First-principles data

Q: What does a mean-field microkinetic model on optB88-vdW//rev-vdW-DF2 (worse than guessing on published processes) give for thermal (plasma-free) ALD of Ru on Ru(0001), Ru(chd)(CO)3 + (CH3)3CNH2 chemistry (doses: 10 Pa for 2 s then 100 Pa for 10 s, with 5 s purges, chd: 1,3-cyclohexadiene) (remark: this model missed its lab check; the model has no sink for the precursor's carbon, so any that stays limits growth; unlimited, CVD-like growth from an endless supply of gas, with solid C favoured)?
A: The net growth per cycle (GPC) of Ru at 300 °C is 210 atoms/nm².

Q: What does DFT-r2SCAN give for C on Si's site next to a vacancy of O in alpha-quartz SiO2 [P3221] (charge -2, atom: Si with 3 O at 1.66 to 1.71 Å and 1 C at 1.82 Å, 1.3 Å from the defect)?
A: The Si Bader charge q (ground state) is 2.94 e and the shift in the QTAIM atomic charge of Si from its value in the defect-free crystal is -0.29 e.